Computed values

Nb₂SeS₂ (C2/c)
functional: r2SCAN+rVV10
cell volume per atom: 19.1 A^3/atom